When the reaction Sc(Me-amd)Cp2* → ScCp2* + Me-amd* on Sc/Si-terminated ScSi(010) (axes c < a < b) (Me-amd: N,N'-dimethylacetamidinate) is calculated with r²SCAN+rVV10//rev-vdW-DF2 (remark: the same calculation in rev-vdW-DF2 missed its lab check; an adsorbate's ring lies on the surface, and has nearly left its metal), the forward barrier E_a,fwd, referenced to the adsorbed reactant is 0.84 eV. When Pt on Zn's site in wurtzite ZnO (space group P63mc) (neutral, 2 unpaired electrons, Pt relaxed off the site, 1e20 defects/cm³) is calculated with r²SCAN + T-matrix and Boltzmann transport (remark: this method missed its lab check; leaves out scattering by the defect's spin or reorientation; rough, as an atom is too loosely held to be harmonic), the average phonon-defect scattering rate at 1.5 THz due to the mass difference only is 9.8 ns⁻¹, the average phonon-defect scattering rate at 2 THz due to the mass difference only is 82 ns⁻¹, the average phonon-defect scattering rate at 3 THz due to the mass difference only is 29 ns⁻¹ and the average phonon-defect scattering rate at 4 THz due to the mass difference only is 26 ns⁻¹. When Te on As's site next to a vacancy of As in CuAu-I ordered InGaAs2 (space group P-4m2) (In and Ga in alternate (001) planes (the real alloy is mostly random), charge +2, atom: Te with 2 Ga at 2.71 to 2.75 Å and 2 In at 2.83 to 2.93 Å, part of the defect) is calculated with PBEsol ΔSCF on r²SCAN geometries (remark: such values missed their lab check, which had only other elements; one k-point can split like atoms by about 0.3 eV), the Te 3d core-level binding energy shift relative to substitutional Te on the As site in charge state +1 is 0.01 eV. We ran rev-vdW-DF2 on SiH3Cl adsorbed on Si-terminated PtSi(011) (axes b < a < c) precovered with 6.3 Cl per nm² (1.58 nm² cell) (remark: this method missed its lab check on clean surfaces) and found that its adsorption energy (negative values indicate binding) is -0.26 eV and its shift in adsorption energy vs. the clean surface (positive if weaker) is 0.06 eV. We ran DFT-r2SCAN on O2 Sn1 (space group P4_2/mnm, #136) (rutile-type structure, uniaxial tension along [001], other stresses relaxed) and found that its volume change at 15% tensile strain is 4.7 %, its volume change at 17.5% tensile strain is 5.5 % and its volume change at 20% tensile strain is 6.6 %. When a surface Ti atom (bonded to 8 Si, and to P of the adsorbate; level with the adsorbate-free surface's top heavy atom) beside reacted PCl3 (split into P (on Si and Ti) and 3 × Cl (on Ti)) on clean C54 TiSi2(001) surface (0.64 nm⁻² coverage) is calculated with PBEsol ΔSCF on r²SCAN+rVV10 geometries (remark: its lab check passed, but had no case like this; the thin slab distorts; the surface is metastable, as it has a lower form; other products may be lower), the XPS chemical shift of Ti 2p3/2 from the substrate component is 0.44 eV. When the reaction GeH3SiH3(g) + H* → SiH3* + GeH4(g) (exchange with a surface group; the molecule's Si atom gives one of its own H atoms to the leaving group, and takes the surface's) at a surface Si atom on (001)-oriented silicon with a chemisorbed hydrogen adlayer (2×1 reconstruction) (lateral cell size 2.36 nm²) is calculated with r²SCAN+rVV10 (remark: its k-points omit Γ, so the gap may be too wide), the position of the reacted slab's lowest empty electronic state relative to E_vac after release of any product gas is -3.41 eV. When a Ga atom (bonded to 6 O; 4.00 Å from the defect) at an O vacancy (charge +2; the missing O was bonded to 1 In and 2 Ga; nearest metals In at 2.2 Å, Ga at 2.4 Å, Ga at 2.8 Å, In at 2.9 Å and In at 3.4 Å) in amorphous indium gallium oxide with an atomic In:Ga ratio of 1:1 is calculated with LAK on r²SCAN geometries (remark: such values missed their lab check; a learned potential made the glass; includes a lasting rearrangement of the glass), the C_Q (e²qQ/h) of ⁷¹Ga is 17.4 MHz.